DFT results

- SrAuZn3 [I4mm, No. 107]: PET-OMAD-S (machine-learned potential) C44 24.63 GPa, Poisson's ratio (Voigt–Reuss–Hill average) 0.370, longitudinal wave speed c_L in a polycrystal 3.260 km/s, transverse elastic wave velocity in the polycrystal 1.479 km/s, θ_D^el 182.7 K
- ZrPtCu2 [P4/mmm, No. 123]: SevenNet-l3i5 (machine-learned potential) C44 40.97 GPa, Poisson's ratio (Voigt–Reuss–Hill average) 0.365, longitudinal wave speed c_L in a polycrystal 3.945 km/s, transverse elastic wave velocity in the polycrystal 1.819 km/s, θ_D^el 244.8 K
- ordered Ge1.5Sn0.5O3 [R-3, No. 148]: MACE-MPA-0 (machine-learned potential) C44 48.07 GPa, Poisson's ratio (Voigt–Reuss–Hill average) 0.248, longitudinal wave speed c_L in a polycrystal 5.348 km/s, transverse elastic wave velocity in the polycrystal 3.097 km/s, θ_D^el 439.0 K
- stannite Ag2CdGeSe4 [I-42m, No. 121]: PET-OMAD-S (machine-learned potential) C44 20.02 GPa, Poisson's ratio (Voigt–Reuss–Hill average) 0.377, longitudinal wave speed c_L in a polycrystal 3.545 km/s, transverse elastic wave velocity in the polycrystal 1.577 km/s, θ_D^el 179.6 K
- InY4Zn2Al [R-3m, No. 166]: PET-OMAD-S (machine-learned potential) C44 25.15 GPa, Poisson's ratio (Voigt–Reuss–Hill average) 0.293, longitudinal wave speed c_L in a polycrystal 4.185 km/s, transverse elastic wave velocity in the polycrystal 2.264 km/s, θ_D^el 264.2 K
- V4C2SSe [P-6m2, No. 187]: MACE-MPA-0 (machine-learned potential) C44 101.7 GPa, Poisson's ratio (Voigt–Reuss–Hill average) 0.240, longitudinal wave speed c_L in a polycrystal 6.734 km/s, transverse elastic wave velocity in the polycrystal 3.937 km/s, θ_D^el 576.7 K
- CaRuRhAs2 [I-4m2, No. 119]: PET-MAD-S 1.6 (machine-learned potential) C44 16.57 GPa, Poisson's ratio (Voigt–Reuss–Hill average) 0.304, longitudinal wave speed c_L in a polycrystal 3.988 km/s, transverse elastic wave velocity in the polycrystal 2.117 km/s, θ_D^el 266.2 K
- Ba3SeO6 [R-3, No. 148]: PBE0 C44 40.77 GPa, Poisson's ratio (Voigt–Reuss–Hill average) 0.393, longitudinal wave speed c_L in a polycrystal 4.728 km/s, transverse elastic wave velocity in the polycrystal 1.986 km/s, θ_D^el 267.1 K